Calculated properties

1. Mo(111) slab in Im-3m, No. 229, film thickness 6.3 Å: PET-MAD-S 1.6 (machine-learned potential) E_surf 3.26 J m⁻²; vs lab value: Mo (bcc, Im-3m): mean surface energy = 2.2 J/m²
2. Cu3Au-type Ir₃Ta, neutral C interstitial defect (Cᵢ), iridium-rich, 32 atoms/cell: DFT (PBEsol) (remark: doubtful) ΔEf 2.21 eV
3. FeB-type TiSi(010) slab in Pnma, No. 62, film thickness 9.1 Å: DFT (PBEsol) E_surf 2.18 J m⁻²
4. chalcopyrite InAgS₂(110) slab in I-42d, No. 122, film thickness 6.2 Å: HSE06@PBE EA 4.06 eV
5. VAsBr in P3m1, No. 156, two-dimensional crystal, 2 monolayers: LDA (VWN) average DOS within approximately ±0.2 eV of the Fermi level 1.029 states/eV per atom, largest on-site spin moment 0.000 μ_B
6. Hf₂Si, (101) thin film, ca. 10 Å thick, outermost silicon exchanged for germanium: DFT-LDA average DOS within approximately ±0.2 eV of the Fermi level 0.635 states/eV per atom
7. Pd2PtAu2Ag in Amm2: PET-OMat-S (machine-learned potential) formation energy per atom -0.05 eV atom⁻¹
8. InGaSb2 in Pmn21, (100) surface, 8.9 Å film: PET-OMat-S (machine-learned potential) E_surf 0.38 J m⁻²
9. PbAuY(110) slab in F-43m, No. 216, film thickness 11.9 Å: DFT (PBE) average DOS within approximately ±0.2 eV of the Fermi level 0.453 states/eV per atom
10. Mg₃S₂Se in P3m1, No. 156, In substitutional on Mg (InMg) (next to 3 S and 1 Se), site fraction 1/12: DFT (PBEsol) (remark: doubtful: the moment doesn't fit the electron count, so bands are partly filled on this k-mesh) net spin magnetization integrated over the cell 0.554 μ_B, largest on-site spin moment 0.148 μ_B
11. VO₂(010) slab in Pnma, No. 62, film thickness 5.8 Å: DFT (PBE) largest on-site spin moment 1.044 μ_B
12. InPtLaSi₂ in Pmm2, No. 25: rev-vdW-DF2 average DOS within approximately ±0.4 eV of the Fermi level 0.321 states/eV per atom
13. TiZrO₄ in I-4m2, No. 119, Pd substitutional on Ti (PdTi), x_Pd = 11.1%: DFT (PBE) cell parameter a 3.930 Å, lattice parameter c 10.24 Å, ⟨d⟩ from the doped site to its 6 NNs 2.033 Å, change in average atomic volume 0.362 %
14. TaHfSe₄ in P2/m, No. 10, two-dimensional crystal, 4 monolayers: PBE+D3(BJ) E_vac − EF 4.83 eV
15. skippenite (Bi2Se2Te) in R-3m, sheet, 1 layer: PET-OMat-S+D3(BJ) (machine-learned potential) cleavage energy 0.35 J m⁻²
16. NiCoSi₄(110) slab in C2/m, No. 12, film thickness 10.8 Å: DFT (PBE) (remark: doubtful: it includes the strain energy of another functional's geometry) E_surf 1.76 J m⁻²
17. Na2Te in Fm-3m, (311) surface, 8.7 Å film: HSE06@PBE ionization potential 4.40 eV
18. Mo₃WC₄ in Pmm2, No. 25, neutral Mo monovacancy (VMo) (site 2 of 2), 32-atom supercell, referenced to the pure elements: PW91 (remark: doubtful: it includes the strain energy of another functional's geometry) ΔEf 5.91 eV
19. TiS₂ in P-3m1, No. 164, P substitutional on S (PS), site fraction 1/18: PBE+D3(BJ) substitution energy E_sub 2.00 eV
20. L12 Pt₃Mn(111) slab, film thickness 4.5 Å: DFT (PBEsol) average DOS within approximately ±0.2 eV of the Fermi level 1.133 states/eV per atom, spin polarization near the Fermi level 3.74 %, largest on-site spin moment 3.926 μ_B
21. Ta3WC4 in Pm-3m: r2SCAN meta-GGA bulk modulus B0 349 GPa
22. Au₂Mn in I4/mmm, No. 139: DFT (PBEsol) net magnetic moment μ 1.32 μB/atom; vs lab value: saturation moment per atom = 1.16 μB (tetragonal, in a saturating field, field-induced ferromagnetic state, extrapolated to infinite field and 0 K, magnetization)
23. HgZn2S2Se in Imm2: DFT (PBEsol) cell parameter a 3.926 Å, b 11.95 Å, lattice parameter c 5.638 Å, D_calc 5.956 g/cm3, mean nearest-neighbour distance 2.377 Å, shortest interatomic contact 2.320 Å
24. MoSeTe in P-3m1, No. 164, two-dimensional crystal, 3 monolayers: vdW-DF-cx (remark: doubtful) ionization potential 5.01 eV
25. rhombohedral Bi2Se3 in R-3m, sheet, 3 layers: DFT-LDA ionization potential 5.61 eV
26. B₃N₂P in P3m1, No. 156, O substitutional on N (ON) (site 1 of 2), x_O = 12.5%: DFT (PBEsol) cell parameter a 2.786 Å, lattice parameter c 7.013 Å, ⟨d⟩ from the doped site to its 4 NNs 1.950 Å, change in average atomic volume 2.730 %
27. NiFe₃As₂ in Pmn2₁, No. 31: MACE-MPA-0 (machine-learned potential) Debye temperature derived from elastic moduli 308.0 K
28. MoTiN in P3m1, No. 156: DFT (PBEsol) (remark: without LO-TO splitting) highest-frequency Γ mode without LO–TO splitting 600 1/cm
29. 2H-GaAs(10-10) slab, film thickness 10.3 Å: DFT-LDA mean nearest-neighbour distance 2.406 Å, film thickness t from the outermost nuclear positions 8.534 Å, shortest interatomic contact 2.353 Å
30. SrSi(100) slab in Cmcm, No. 63, film thickness 4.7 Å: PBE+D4 average DOS within approximately ±0.2 eV of the Fermi level 1.248 states/eV per atom
31. Si-I: WC longitudinal sound velocity vl (polycrystalline) 8.695 km/s, transverse elastic wave velocity in the polycrystal 5.130 km/s, Debye temperature derived from elastic moduli 622.5 K; vs lab value: longitudinal speed of sound = 8600 m/s, transverse speed of sound = 5.845 km/s (diamond, 298 K), Debye temperature = 640 K (bulk value)
32. AuAgLi₇N₃ in R3m, No. 160: r2SCAN meta-GGA (remark: doubtful: it includes the strain energy of another functional's geometry) formation energy per atom -0.30 eV atom⁻¹